Calculations on GaAs:Be (F-43m, [Be] = 1.4×10²¹ cm⁻³, 6.25% of the Ga sublattice) (neutral dopants in a periodic supercell, undoped r2SCAN lattice parameters, without SOC) with LAK on r²SCAN geometries (remark: not checked against measurements) yield an energy separation of the L valley from the lowest conduction band minimum in the undoped crystal of 0.276 eV and a L-valley energy shift with respect to the CB edge due to doping of -0.035 eV.
With rev-vdW-DF2, we obtain for CO2 on Si-terminated Mo5Si3(110) (remark: this method missed its lab check) an adsorption energy, with more negative values meaning stronger binding of -0.62 eV and a ΔE_form with H2O, CH4 and H2 gases as the energy reference of 1.36 eV.
With HSE06 hybrid DFT, we obtain for a Pt-on-Si substitution (Pt_Si) in 4H-SiC (most favourable atomic arrangement for each defect charge) (remark: the spin is unsure; not checked against measurements) a lowest principal value of the force dipole tensor at defect charge q = 0 (positive when it dilates the crystal) of 4.3 eV, a median of the three elastic dipole tensor eigenvalues for the defect with charge 0 (positive when the crystal tends to expand) of 12.3 eV and an elastic dipole tensor, max. principal value (q = 0, > 0 for expansion) of 12.6 eV.
Calculations on a surface Ru atom (bonded to 9 Ru, and to Cl of the adsorbate; level with the adsorbate-free surface's top heavy atom; one of 5 alike) beside reacted SiMeCl3 (split into CH3Cl2Si (on Ru) and Cl (on Ru)) on pristine ruthenium (0001) substrate (at a coverage of 0.99/nm²) with RPBE ΔSCF on r²SCAN+rVV10 geometries (remark: its lab check passed, but had no case like this; other products may be lower) yield a BE(Ru 3d5/2) relative to the Fermi edge with single-line experimental calibration of 279.76 eV and a ΔEB(Ru 3d5/2) relative to the substrate line of -0.24 eV.
With HSE06 hybrid DFT, we obtain for the vacancy–Ga complex (V_In–Ga_In) in c-In2O3 (charge 0, spin 1/2, on the In site with 6 O at a mean 2.19 Å and the In site with 6 O at a mean 2.19 Å, about C1 symmetry, nucleus: O with 1 O at 1.31 Å and 2 In at 2.45 to 2.49 Å, with the most spin) a ¹⁷O principal hyperfine coupling constant (smallest in magnitude) of 32.4 MHz, a ¹⁷O principal hyperfine coupling constant (middle by magnitude) of 37.7 MHz, a principal component of A(¹⁷O) with the largest absolute value of -226 MHz and a core-polarization contribution to the ¹⁷O isotropic hyperfine coupling constant of 72.6 MHz.
With HSE06 at r²SCAN's lattice, we obtain for C on Si's site next to interstitial Cr in diamond cubic Si (Fd-3m) (charge 0, Cs symmetry, local vibrational mode: the 2nd highest of 2 found about its light atoms) (remark: further local modes may be missing) a vibrational wavenumber in the harmonic approximation using a cell with 64 sites and a single k point of 664 cm^-1.
Calculations on a Co-on-Ga substitution (Co_Ga) in ZnGaInO4 (P2/m, monoclinic) (ordered cation arrangement, net magnetization 3 μB (q = +1), 4 μB (q = 0)) with HSE06 hybrid DFT (remark: the spin is unsure; from an extrapolated curve; such values missed their lab check) yield a Franck–Condon relaxation energy in charge state +1 after a vertical transition from charge state 0 of 0.82 eV and an electron–phonon coupling strength (Huang–Rhys factor) in charge state +1, from the geometry of charge state 0 of 17.
Calculations on the band of the Zn-F stretch of F bonded to two Zn (mixed with the antisymmetric Zn-F stretch of F bonded to two Zn; antisymmetric Zn-F stretch of F bonded to three Zn; one mode per cell) on fluorinated wurtzite ZnO(10-10), with 11.9 F per nm² (1.3 nm² surface cell) with DFT (PBEsol) (remark: not checked against measurements) yield an absolute IR intensity A per cell (E-field perpendicular to the surface) of 0.0 km/mol.
Calculations on an isolated pair of neutral In and Ir atoms (lowest electronic state found, spin-unrestricted) with scalar-relativistic Hartree-Fock (remark: unlike r2SCAN's) yield a net unpaired electron count at an internuclear distance of 0.45 Å of 2 and a net unpaired electron count at an internuclear distance of 1.6 Å of 2.
With rev-vdW-DF2, we obtain for the band of the Mo-O stretch of O bonded to Mo and Si (mixed with the Si-O stretch of O bonded to Mo and Si; one mode per cell) at the reacting site after the step O-MoCl4* + H2O + H2O → O-MoCl3(OH)* + HCl + H2O (earlier: MoCl5 binds at O-H and loses Cl as HCl) on hydroxylated (101) face of α-cristobalite SiO2 with 4.9 OH nm⁻² present as single silanols (1.6 nm² surface cell) (remark: such values missed their lab check in r2SCAN+rVV10; the product may have lower forms) a ν̃_harm of 935 cm^-1.
With scalar-relativistic r²SCAN, we obtain for a single gas-phase pair of neutral Sn and Xe atoms (lowest-lying state found, classical elastic scattering, repulsive part of the interaction, vs. relative kinetic energy) (remark: not checked against measurements) an elastic momentum-transfer cross section Qm at 100 eV of 6.06 Å², an elastic momentum-transfer cross section Qm at 300 eV of 3.78 Å², an elastic momentum-transfer cross section Qm at 1000 eV of 2.13 Å² and an elastic momentum-transfer cross section Qm at 3000 eV of 1.14 Å².
Calculations on dysprosium-doped wurtzite GaN (8.33% of cation sites) (0 GPa, one Ga44Dy4N48 quasirandom supercell, spatially uniform +P to −P switching through P6_3/mmc) with DFT-LDA (remark: the same calculation in r2SCAN+rVV10 missed its lab check; real films switch at far lower fields) yield an intrinsic coercive field for forward switching, from the steepest slope of the energy path of 36.2 MV/cm and an intrinsic coercive field from max. dE/dP along the path, backward switching of 36.3 MV/cm.
With transition-state theory on r²SCAN+rVV10, we obtain for the reaction [C4H7O]* + HfI4 → I* + [C4H7O]HfI3* at a full inhibitor layer of butanal (bound by butanal → C4H7O* + ½ H2; 4.0 per nm²) on clean (110) surface of tungsten (supercell area 1.48 nm², p_gas = 10 Pa) (remark: not checked against measurements; from a constrained structure, not a true saddle; the top may be a constrained point on the way into the layer; with estimated vibrations) an Arrhenius activation energy of the reaction from the adsorbed state at 250 °C of 0.33 eV, a log10 of the forward prefactor in s⁻¹ at 250 °C, with the adsorbed state as the initial state of 12.1, a decadic logarithm of the rate coefficient in s⁻¹ for reaction out of the adsorbed state at 250 °C of 8.9 and a log10 of the one-way (forward) rate per site in s⁻¹ at 250 °C, with no reverse reaction of -2.1.
With harmonic transition-state theory on rev-vdW-DF2, we obtain for the reaction NH3* + O* → NH2* + OH* on Al-terminated RuAl(100) (remark: this method missed its lab check on barriers) a log₁₀(k_−1/s⁻¹), reverse step, per site with θ = 1 for each reacting adsorbate, T = 300 °C of 10.0.
Calculations on randomly distributed substitutional Si on Ti sites in Ti (P6_3/mmc, hexagonal) (3.1 defects per 100 lattice sites) with DFT (PBEsol) yield an rms displacement u_rms of atoms from their lattice sites of 0.07 Å and a largest principal strain against the perfect crystal at equal volume (in any cell, uncertain by up to 2 points) of 0.4 %.
With r²SCAN+rVV10, we obtain for monoclinic (P21/c) Hf0.5Zr0.5O2 with Al on 3.12% of the cation sites, Sc on 3.12% of the cation sites and compensating vacancies on 1.56% of the O sites (stress-free, one quasi-random Hf15Zr15AlScO63 cell) (remark: not checked against measurements) a shortest axis of the pseudocubic unit cell of 5.113 Å, an intermediate pseudocubic lattice parameter of 5.188 Å and a maximum pseudocubic lattice parameter of 5.262 Å.
With r2SCAN meta-GGA, we obtain for scandium- and tantalum-codoped Hf0.5Zr0.5O2, space group Pbcn (No. 60), cation-site fractions 6.25% Sc and 6.25% Ta (stress-free, Hf14Zr14Sc2Ta2O64 SQS supercell, one configuration) (remark: not checked against measurements) an energy relative to the polar orthorhombic Pca2_1 phase of 31.1 meV per formula unit.
Calculations on HfO2 in the tetragonal P42/nmc phase with 12.5% tellurium substitution on the cation sublattice (stress-free, Hf28Te4O64 SQS supercell, one configuration) with DFT (PBEsol) (remark: not checked against measurements; the tetragonal cell is distorted, and is tetragonal only on average) yield a shortest axis of the pseudocubic unit cell of 5.100 Å, an intermediate pseudocubic lattice parameter of 5.127 Å and a maximum pseudocubic lattice parameter of 5.253 Å.
Calculations on a single gas-phase pair of neutral O and Au atoms (lowest electronic state found, head-on collision, vs. center-of-mass energy) with scalar-relativistic Hartree-Fock (remark: not checked against measurements) yield a distance of closest approach at 1 eV of 1.702 Å, a distance of closest approach at 3 eV of 1.558 Å, a distance of closest approach at 10 eV of 1.355 Å, a distance of closest approach at 30 eV of 1.150 Å, a distance of closest approach at 100 eV of 0.910 Å and a distance of closest approach at 300 eV of 0.698 Å.
Calculations on [Al(C3H3O4)(H2O)4]2+ = [Al(C3H2O4)(H2O)4]+ + H+ (aqueous) (ligand, in any protonation state: malonate) with r²SCAN-D4/SMD//B3LYP-D4 with 12 explicit outer waters (remark: the same calculation in ωB97M-V/SMD missed its lab check; the method's mean absolute error on like measurements is 2.6 log units) yield a −log Ka at 25 °C of -2.5.
Calculations on the aqueous equilibrium C3H4N2 ⇌ C3H3N2⁻ + H⁺ (ligand, in any protonation state: imidazole) with PBE0-D3(BJ)/SMD//B3LYP-D4 with 12 explicit outer waters (remark: the method's mean absolute error on like measurements is 1.6 log units) yield a −log Ka at 25 °C of 14.0.
With HSE06 on r²SCAN geometries, we obtain for an O atom (bonded to 2 Ga and 1 Zn; 3.68 Å from the defect) at interstitial H (charge -1; as a hydroxyl; nearest metals Zn at 2.3 Å, Zn at 2.4 Å, Ga at 2.4 Å, Zn at 2.7 Å and Zn at 2.9 Å) in amorphous oxide with a metal composition of In:Ga:Zn = 1:3:6 (remark: such values missed their lab check; a learned potential made the glass; metals trap two of the electrons, and in HSE06 such forms are almost never as stable as charge +1) a ¹⁷O QCC (C_Q) of 4.90 MHz.
Calculations on C2H4(ads) → 2 CH2(ads) on CoSi2(111) with Si termination with harmonic transition-state theory on rev-vdW-DF2 (remark: this method missed its lab check on barriers; the barrier may be too low, as DFT didn't follow the whole path) yield a log10 of the rate constant of the forward reaction in s⁻¹ at 200 °C of 5.9, a log10 of the rate constant of the forward reaction in s⁻¹ at 300 °C of 7.2, a log10 of the rate constant of the forward reaction in s⁻¹ at 400 °C of 8.1, a log₁₀(k_−1/s⁻¹), reverse step, per site with θ = 1 for each reacting adsorbate, T = 300 °C of 6.3 and a log10 of the fraction of gas-phase collisions with the surface that lead to reaction at 300 °C of -3.5.
With r²SCAN-D4/SMD//B3LYP-D4, we obtain for the aqueous cleavage of the Ga-O bond of Ga(OH)2(H2O)-OZn(OH)(H2O)2 (a cluster model of an oxide of In, Ga, Zn or Sn, such as IGZO or ITO) by H2O2 (keeping its O-O bond) (3 further explicit waters, etchant at 1 mol/L, a path on which the metal first binds the new group) (remark: this method missed its lab check; the change with temperature is unreliable; the metal has fewer neighbors than in many solids, so may react far more easily than its film; the metal may hold too few waters; ωB97M-V's barriers on metals are below measured ones; forms with a further bridge, which can be much lower, were left out) a log10(k_Eyring/s⁻¹) per bond at 80 °C with 1 mol/L etchant of 5.6.
Calculations on the aqueous cleavage of the Ge-S bond of Ge(OH)3-SGeH3 (a cluster model of sulfur-passivated germanium) by acid hydrolysis with H3O⁺ (3 further explicit waters, etchant at 1 mol/L, an alternative to the lowest path found, associative path) with ωB97M-V/C-PCM//B3LYP-D4 (remark: this method missed its lab check; probably too high, as the hydronium must stay beside the bond) yield a Δ‡G at 25 °C (greatest increase from the reactants or any preceding local minimum) of 102.7 kJ/mol.
With DD-PBE0, we obtain for H interstitial in an amorphous In-Ga mixed oxide (In:Ga = 1:5 by moles of metal) (site-averaged) (remark: a learned potential made the glass; not checked against measurements) a lowest single-step proton hopping barrier between O atoms, charge state +1 of 0.83 eV.
Calculations on the gas-phase dissociative electron attachment e⁻ + SnH2Ph → SnHPh⁻ + H with r²SCAN-D4//ωB97X-D3(BJ) (remark: not checked against measurements) yield a minimum energy thermochemically required for the reaction at 0 K of 0.63 eV.
With r²SCAN with spin–orbit coupling + Boltzmann transport with a constant mean free path, we obtain for PtLaSi2 (Cmcm, orthorhombic) (structure optimized with r2SCAN, axes chosen so that b > a > c) (remark: the same calculation in r2SCAN missed its lab check; so anisotropic that a polycrystal's value can lie far from the mean) an effective carrier density derived from the magnitude of the averaged Hall coefficient at 295 K of 2.31 ×10²² cm⁻³ and a Hall mobility at 295 K normalized to a 1 nm mean free path of 1.46 cm2/V·s.
With RPBE//rev-vdW-DF2, we obtain for Al(CH3)3I* → Al(CH3)3* + I* on the Al-terminated Al3Ti(110) surface (remark: this method puts whole depositions too far uphill) a reaction energy with each species adsorbed separately of -0.14 eV.
With HSE06 hybrid DFT, we obtain for the Cl interstitial (Cl_i) in θ-Al2O3 (in the energetically most favorable arrangement on its migration route) (remark: not checked against measurements) a relaxation volume for q = -1, EF at the VBM of 16.8 Å³ and an Ω_rel for q = -1 with EF at the conduction-band minimum of 9.6 Å³.
With r²SCAN on r²SCAN+rVV10 geometries, we obtain for a surface Si atom (bonded to 4 N; 3.6 Å below the adsorbate-free surface's top heavy atom) beside reacted CF3COOH (split into C2F3O2 (on Si) and H (on N)) on Si3N4 (amorphous, 4.3 NH2 + 4.3 NH per nm²) (at a coverage of 0.86/nm²) (remark: one small patch, and a learned potential made the glass; the surface is metastable, as it has a lower form; other products may be lower) a Si Bader charge (ground state) of 3.06 e and an atoms-in-molecules (AIM) charge on Si with the core vacancy present and its charge counted of 2.97 e.
With PBE0-D3(BJ)/SMD//B3LYP-D4, we obtain for the reaction in which peracetic acid oxidizes the Ge–Si bond of the SiGe model cluster GeH3–SiH3 in water (3 additional explicit water molecules, 1 M etchant, single-step oxidation) (remark: this method missed its lab check; ωB97M-V's barriers for Ge and SiGe are far above those from measured etch rates) a Δ‡G at 25 °C (greatest increase from the reactants or any preceding local minimum) of 100.3 kJ/mol and a log10(k_Eyring/s⁻¹) per bond at 25 °C with 1 mol/L etchant of -4.8.